DFT results

When RbBF₄ (space group No. 62) is calculated with G0W0 with the Bethe-Salpeter equation (from r2SCAN), the calculated E_g^opt (G0W0+BSE) is 11.57 eV, the lowest direct exciton energy (G0W0+BSE) is 11.60 eV and the calculated excitonic binding energy entering the optical bandgap is 1.88 eV.

When the Sr₃As₄O₁₂Br₂(0001) surface (space group No. 147) is calculated with r2SCAN+rVV10, the ionisation energy is 7.91 eV.